1. DyCuIn (space group P-62m), (11-21) surface: BEEF-vdW, on RPBE's structures OH adsorption energy (BEEF-vdW) -2.09 eV, ΔE_ads of Cl* (DFT, BEEF-vdW) -2.52 eV, BEEF-vdW adsorption energy of Cl relative to that of OH -0.42 eV
2. (11-3) monoclinic ScNi3Si2 surface (space group C2/m, #12): BEEF-vdW, on RPBE's structures OH adsorption energy (BEEF-vdW) -1.16 eV, ΔE_ads of Cl* (DFT, BEEF-vdW) -1.77 eV, BEEF-vdW adsorption energy of Cl relative to that of OH -0.62 eV